{"formula": "GaAuMg2La", "sg": "I4mm, no. 107", "xc": "r2SCAN", "magnitude of CQ(Mg) [MHz]": 2.24, "maximum magnesium nuclear quadrupole resonance (NQR) frequency [MHz]": 0.628, "Vzz at the Ga nucleus [×10²¹ V/m²]": 2.87, "(Vxx − Vyy)/Vzz at the Ga site": 0.00, "magnitude of CQ(Ga) [MHz]": 11.9, "maximum gallium nuclear quadrupole resonance (NQR) frequency [MHz]": 5.94}